## hexagonal NaBaP (P6̄2m, no. 189), p-type conduction
r2SCAN+SOC results
Seebeck coefficient α for a doping density of 1e+18/cm³ at 300 K: 411 uV/K
Seebeck coefficient α for a doping density of 1e+19/cm³ at 300 K: 221 uV/K
Seebeck coefficient α for a doping density of 1e+20/cm³ at 300 K: 77 uV/K
Seebeck coefficient α for a doping density of 1e+21/cm³ at 300 K: 51 uV/K

## tetragonal CdIn₂SiAs₄ (I4̄2m, no. 121)
r2SCAN+rVV10 and r2SCAN results
stiffness matrix element C11: 94.9 GPa
stiffness matrix element C12: 49.6 GPa
stiffness matrix element C13: 52.6 GPa
stiffness matrix element C33: 86.5 GPa
stiffness matrix element C44: 42.5 GPa
stiffness matrix element C66: 39.9 GPa

## monoclinic ordered In₀.₂₅Ga₀.₇₅N (Cm, no. 8)
DFT (r2SCAN) results
isochoric specific heat capacity (298 K): 0.381 J/g·K

## ε1-Cu₃Ge (Pmmn, no. 59)
DFT (r2SCAN) results
first moment of the normalized copper partial phonon density of states: 143 1/cm
first moment of the normalized germanium partial phonon density of states: 155 1/cm

## rhombohedral Sc₂Te₃ (R3̄, no. 148), p-type conduction
HSE06+SOC results
Seebeck coefficient α for a doping density of 1e+18/cm³ at 900 K: 220 uV/K
Seebeck coefficient α for a doping density of 1e+19/cm³ at 900 K: 277 uV/K
Seebeck coefficient α for a doping density of 1e+20/cm³ at 900 K: 144 uV/K

## monoclinic Sr₅Si₂N₆ (C2/c, no. 15)
hybrid DFT (HSE06) results
electronic contribution to the dielectric constant: 4.64
refractive index: 2.16
Δn: 0.019
below-gap reflectance: 0.134
electronic polarizability: 28.2 Å³ per formula unit

## rock-salt ZnO (Fm-3m)
DFT (r2SCAN) results
average static dielectric constant: 21.0
average polar phonon energy: 69 meV
⟨ħω_ph⟩: 34 meV
experimental value: ZnO (P63mc): static permittivity 8.8 (298 K)

## stannite Cu₂CdGeS₄, 300 K
DFT (r2SCAN) results
lattice component of thermal conductivity (κ_l): 5.0 W m-1 K-1
κ_lat without phonon-isotope scattering: 5.1 W m-1 K-1
phonon thermal conductivity for a grain size of 100 nm: 2.4 W m-1 K-1
phonon thermal diffusivity D_ph: 2.6 mm²/s
isochoric heat capacity Cv: 1.91 MJ/(m³ K)
heat-capacity-weighted anharmonic phonon linewidth as a percentage of frequency: 2.5

## Ba2ScAlSe5 (Cmc21), at 300 K
r2SCAN+rVV10 results
lattice thermal conductivity κ_L in the a direction: 3.5 W m-1 K-1
lattice thermal conductivity κ_l in the b direction: 1.0 W m-1 K-1
phonon thermal conductivity parallel to c: 1.4 W m-1 K-1

## LiPdAlF6 (P-31c)
DFT (r2SCAN) results
distance between the nearest aluminum and fluorine atoms: 1.81 Å
distance between the nearest lithium and fluorine atoms: 1.98 Å
distance between the nearest palladium and fluorine atoms: 2.19 Å

## orthorhombic ordered Mg₀.₇₅Zn₀.₂₅O (Pmmm, no. 47), p-type conduction
r2SCAN+SOC results
Seebeck coefficient α for a doping density of 1e+18/cm³ at 600 K: 740 uV/K
Seebeck coefficient α for a doping density of 1e+19/cm³ at 600 K: 542 uV/K
Seebeck coefficient α for a doping density of 1e+20/cm³ at 600 K: 345 uV/K
Seebeck coefficient α for a doping density of 1e+21/cm³ at 600 K: 165 uV/K

## V5Ge3B (P63/mcm)
DFT (r2SCAN) results
relative change in cell parameter a (%) for a relative volume change of 1%: 0.37
percentage lattice strain Δc/c at 1% volume dilatation: 0.27